Computed values

compound	space group	method	remark	result	experiment
TiAl(101)/AlN(112̄0)	-	r2SCAN+rVV10	-	shortest distance across 1.97 Å; interface dipole 0.515 eV	-
hexagonal V₂WC₂	P6₃mc	DFT (r2SCAN)	-	density 9.66 g/cm³; energy above competing phases 138 meV/atom; cohesive energy 6.87 eV/atom; states at Fermi level 0.45 per eV per atom	-
LaNi on amorphous HfSiO4	-	DFT (r2SCAN)	a learned potential made the glass	work function of the parted electrode 2.56 eV; unrelaxed work of separation 2.20 J/m²	-
Fm-3m LiCl(100) on Immm Rb2PtS2(011), fit 2	-	r2SCAN+rVV10 with HSE06 band edges	-	valence offset (film less substrate) -3.16 eV; conduction offset (film less substrate) 2.33 eV	-
rhombohedral Cr₃N₂	R3̄c	r2SCAN+rVV10	-	bulk modulus 180 GPa	-
CuS₂(110)/SnO₂(100) stack	-	r2SCAN+rVV10 with HSE06 band edges	this method failed a lab check: a barrier's change between two metals on one substrate	electron barrier -0.127 eV; hole barrier 2.98 eV	-
TiB₂(101̄2)/MgO(100)	-	r2SCAN+rVV10	-	shortest distance across 2.00 Å; interface dipole 1.65 eV	-
Ag₂F(101̄0)/SnF₄(001) stack	-	r2SCAN+rVV10 with HSE06 band edges	this method failed a lab check: a barrier's change between two metals on one substrate	electron barrier -0.0118 eV; hole barrier 5.56 eV	-
Al(100)/LaOBr(001) stack	-	r2SCAN+rVV10 with HSE06 band edges	this method failed a lab check: a barrier's change between two metals on one substrate	electron barrier 1.54 eV; hole barrier 3.48 eV	-
Im-3m W(100) on R-3c Al2O3(01-12), fit 2	-	r2SCAN+rVV10 with HSE06 band edges	this method failed a lab check: a barrier's change between two metals on one substrate	electron barrier 3.37 eV; hole barrier 4.82 eV	W on Al2O3: Schottky barrier for electrons = 3.9 eV (film, STM hot-electron injection)
cubic ZnS(110)/LaRhO₃(100) stack	-	r2SCAN+rVV10 with HSE06 band edges	-	valence offset (film less substrate) -0.832 eV; conduction offset (film less substrate) 0.426 eV	-
Fm-3m CdF2(110) on Fddd Sc2Se3(001)	-	r2SCAN+rVV10 with HSE06 band edges	-	valence offset (film less substrate) -4.84 eV; conduction offset (film less substrate) -0.861 eV	-
tetragonal Mn₄Fe₁₀AlB₄	P4̄m2	DFT (r2SCAN)	-	bulk modulus 183 GPa	-
WSSe on HfSe2	-	HSE06 with r2SCAN's spin-orbit shift	-	theoretical lower sheet's gap 1.13 eV; theoretical upper sheet's gap 1.90 eV	-
ErAs(100)/BaZrO₃(100)	-	r2SCAN+rVV10	-	shortest distance across 2.41 Å; interface dipole 1.26 eV	-
LuTc2SiC	Cmcm	DFT (r2SCAN)	-	formation energy -0.57 eV per atom	-
monolayer In2Se3-up stacked on monolayer HfSeS	-	r2SCAN+rVV10	-	binding energy 13.3 meV/Å²; spacing 3.38 Å; interface dipole 0.00646 eV	-
AgAlS₂(101)/rhombohedral BaTiO₃(112̄0)	-	r2SCAN+rVV10	-	work of separation 0.977 J/m²; shortest distance across 1.75 Å; interface dipole 1.10 eV	-
hexagonal ZnS(0001)A [4H polytype]/Li₂Te(111) stack	-	r2SCAN+rVV10 with HSE06 band edges	-	valence offset (film less substrate) -1.66 eV; conduction offset (film less substrate) -1.14 eV	-
Fm-3m TiN(100) on P63/mmc AuSn(10-11)	-	r2SCAN+rVV10	-	shortest distance across 2.39 Å	-
Fe3CoSi8	C2/m	DFT (r2SCAN)	-	density 5.05 g/cm³; energy above competing phases 40 meV/atom; cohesive energy 4.95 eV/atom; states at Fermi level 0.19 per eV per atom	-
single-layer InSe on a NbC(100) electrode	-	r2SCAN+rVV10	-	unrelaxed work of separation 0.512 J/m²; spacing 3.09 Å; work function of the contact 3.66 eV; change of vacuum level on adding the sheet 0.466 eV	-
Rh₂Si/InGaAs₂(110) contact	-	DFT (r2SCAN)	-	interface energy 1.01 J/m²	-
R-3c InF3(01-12) on R-3 ZnSnF6(01-12)	-	r2SCAN+rVV10 with HSE06 band edges	-	valence offset (film less substrate) -0.449 eV; conduction offset (film less substrate) -0.337 eV	-